{"compound": "Pb2TiO(AsO4)2", "space_group": "P21/c", "method": "r2SCAN shifted to the HSE06 gap", "refractive index at 589 nm (along b)": 2.13, "refractive index at 589 nm (at 9° from a)": 2.14, "refractive index at 589 nm (nearly perpendicular to the ab plane)": 2.18}
{"compound": "Cu₆Ni₅", "space_group": "C2/m", "method": "r2SCAN meta-GGA", "magnetisation [T]": 0.18, "spin polarisation at Fermi level [%]": -58}
{"compound": "SrTe3O8", "space_group": "C2/c", "method": "r2SCAN shifted to the HSE06 gap", "onset of direct absorption at 1 per μm [eV]": 4.07, "theoretical onset above band gap [eV]": 0.21, "onset of direct absorption at 10 per μm [eV]": 4.39, "direct absorption at 589 nm [per μm]": 0.00, "efficiency of an ideal solar cell 0.5 μm thick by direct absorption [%]": 0.0}
{"compound": "FeIr5", "space_group": "P-62m", "method": "r2SCAN meta-GGA", "remark": "metallic, and in good metals electrons carry most of the heat", "bulk over shear modulus": 2.24, "longitudinal sound speed [km/s]": 5.08, "transverse sound speed [km/s]": 2.69, "mean sound speed [km/s]": 3.00, "Debye temperature [K]": 371, "minimum lattice thermal conductivity [W/(m K)]": 1.0}
{"compound": "CaLiK₂I₅", "space_group": "Cmc2₁", "method": "r2SCAN+rVV10", "energy above hull [meV/atom]": 1, "cohesive energy [eV/atom]": 3.12, "density [g/cm³]": 3.71, "formation energy with spin-orbit coupling [eV/atom]": -1.661}
{"compound": "TaLaO₄", "space_group": "P2₁/c", "method": "r2SCAN meta-GGA", "mean Bader charge (La) [e]": 2.21, "mean Bader charge (Ta) [e]": 3.04, "mean Bader charge (O) [e]": -1.31}
{"compound": "VHfCa₂O₆", "space_group": "C2/m", "method": "r2SCAN+U shifted to the HSE06 gap", "refractive index at long wavelengths": 2.10, "electronic permittivity": 4.41, "refractive index at 589 nm": 2.16, "birefringence at long wavelengths": 0.093, "birefringence at 589 nm": 0.110, "onset of direct absorption at 1 per μm [eV]": 3.79}
{"compound": "AuNiZr", "space_group": "I4mm", "method": "r2SCAN meta-GGA", "remark": "metallic, and in good metals electrons carry most of the heat", "bulk over shear modulus": 2.88, "longitudinal sound speed [km/s]": 4.52, "transverse sound speed [km/s]": 2.20, "mean sound speed [km/s]": 2.48, "Debye temperature [K]": 289, "minimum lattice thermal conductivity [W/(m K)]": 0.76}
{"compound": "PuLiRb₂Br₆", "space_group": "P2₁/c", "method": "r2SCAN+U", "volume [Å³/atom]": 33.8}
{"compound": "Zn₃Ni₂Zr₂", "space_group": "C2/m", "method": "r2SCAN meta-GGA", "resistivity times mean free path along worst axis [×10⁻¹⁶ Ω m²]": 22.6}
{"compound": "PbLiSb", "space_group": "P4/nmm", "method": "r2SCAN+rVV10 shifted to the HSE06 gap", "theoretical onset above band gap [eV]": 0.68, "onset of direct absorption at 10 per μm [eV]": 1.25, "direct absorption at 589 nm [per μm]": 120, "efficiency of an ideal solar cell 0.5 μm thick by direct absorption [%]": 8.5}
{"compound": "ReSc₃Y₃Te₂", "space_group": "P6̄2m", "method": "r2SCAN meta-GGA", "field gradient Vzz (Re) [×10²¹ V/m²]": 19.4, "field gradient's asymmetry (Re)": 0.00, "quadrupole coupling size (Re) [MHz]": 909, "highest NQR line (Re) [MHz]": 273, "field gradient Vzz (Te) [×10²¹ V/m²]": -7.48, "field gradient's asymmetry (Te)": 0.00}